{"compound": "MgMnZn2Cl8", "system": "sheet", "method": "PBE", "highest phonon frequency at q = 0 for the cell used in the calculation [cm^-1]": 308.9, "max. atomic spin moment m_s [Bohr magnetons]": 4.361, "alloy formation energy referenced to the corresponding MnZnCl4 and MgZnCl4 sheets [meV atom⁻¹]": -0.159}
{"compound": "tetragonal BaPbO3", "space_group": "I4/mcm", "method": "PBEsol", "unit-cell edge length a [angstrom]": 5.993, "lattice parameter c [angstrom]": 8.713}
{"compound": "tetragonal La2Ni2In (1 0 0) surface", "space_group": "#127", "system": "t_film = 7.5 Å", "method": "PBEsol", "electron work function [eV]": 2.66}
{"compound": "tetragonal Al2AsN", "space_group": "#123", "method": "LDA", "calculated E_g [eV]": 0.00}
{"compound": "trigonal GeBrI", "space_group": "#156", "system": "neutral iodine antisite on the germanium site (I_Ge), 27-atom supercell, elemental reference states", "method": "PET-OMat-S (machine-learned potential)", "remark": "doubtful: it includes the strain energy of another functional's geometry", "formation energy E_f [eV]": 2.65}
{"compound": "orthorhombic Hf3Zr2N5", "space_group": "#71", "system": "neutral nitrogen vacancy (V_N) (site 2 of 3), 30-atom supercell, elemental reference states", "method": "rSCAN", "remark": "doubtful: it includes the strain energy of another functional's geometry", "formation energy E_f [eV]": 3.67}
{"compound": "orthorhombic Mo2S3Se", "space_group": "#31", "system": "neutral sulfur vacancy (V_S) (site 2 of 3), 24-atom supercell, elemental reference states", "method": "r2SCAN+rVV10", "remark": "doubtful: it includes the strain energy of another functional's geometry", "formation energy E_f [eV]": 3.27}
{"compound": "Mo3TaS6Se2", "space_group": "P3m1", "system": "neutral Se-on-S antisite (site 1 of 6), 36-atom cell, from the pure elements", "method": "PET-OMat-S (machine-learned potential)", "remark": "doubtful: it includes the strain energy of another functional's geometry", "formation energy E_f [eV]": 0.40}
{"compound": "tetragonal CaBeZnGe2 (1 0 0) surface", "space_group": "#129", "system": "t_film = 6.1 Å", "method": "LDA", "average DOS within approximately ±0.2 eV of the Fermi level [states/eV per atom]": 0.430}
{"compound": "SnSi4C5", "space_group": "R3m", "system": "Ge substituting for Si (site 4 of 4), 1 in 16", "method": "PBE", "energy of substitution [eV]": 1.21}
{"compound": "rhombohedral TaNbC2", "space_group": "#166", "method": "LDA", "unit-cell edge length a [angstrom]": 3.131, "lattice parameter c [angstrom]": 15.34}
{"compound": "orthorhombic PtNiSi2", "space_group": "#31", "system": "indium replacing silicon (In_Si) (site 2 of 2), 25% In substitution", "method": "PBEsol", "remark": "doubtful", "unit-cell edge length a [angstrom]": 3.601, "lattice parameter b [angstrom]": 5.183, "lattice parameter c [angstrom]": 6.356, "average bond length at the dopant site (8 nearest neighbors) [angstrom]": 2.790, "volumetric strain based on volume per atom [%]": 10.09}